{"compound": "Mg₈Ir₂Bi₃", "space_group": "Cmmm", "method": "r2SCAN meta-GGA", "CIE L*": 79, "CIE 1976 a* coordinate": 1, "b* value": 8, "CIELAB chroma C*": 8}
{"compound": "PtSc₆I₁₀", "space_group": "P-1", "method": "r2SCAN+rVV10", "V/N [Å3/atom]": 32.6}